Simulation summary

According to LAK on r2SCAN geometries, a Zn atom (bonded to 4 O; to 5 O without the defect; 3.34 Å from the defect) at interstitial H (charge +1; as a hydroxyl; nearest metals In at 2.6 Å, In at 2.6 Å, In at 3.0 Å, Ga at 3.0 Å and Zn at 3.3 Å) in amorphous InGaZnO4 of low density (4.75 g/cm³) (remark: such values missed their lab check; a learned potential made the glass) has a nuclear quadrupole coupling constant C_Q of ⁶⁷Zn of -14.8 MHz.